Within LAK on r²SCAN geometries, an O atom (bonded to 1 In and 2 Ga; to 1 In, 2 Ga and 1 Zn without the defect; 2.83 Å from the defect) at an O vacancy (charge 0; the missing O was bonded to 1 In, 1 Ga and 1 Zn; nearest metals Zn at 1.6 Å, Ga at 1.9 Å, In at 1.9 Å, Ga at 2.6 Å and Ga at 3.0 Å) in amorphous InGaZnO₄ (remark: such values missed their lab check; a learned potential made the glass) is found to have a ¹⁷O QCC (C_Q) of 4.30 MHz.
MoOF4 adsorbed on a full inhibitor layer of acetic acid (bound by AcOH + OH* → C2H3O2* + H2O; 3.4 per nm²) on a-SiO₂ with an OH site density of 4.1 sites/nm² (1.45 nm² surface unit cell) was studied in rev-vdW-DF2//r²SCAN+rVV10 (remark: not checked against measurements; one patch of a glass that a learned potential made; the slab has a lower form), where its adsorption energy of the intact molecule, negative when bound equals -0.87 eV.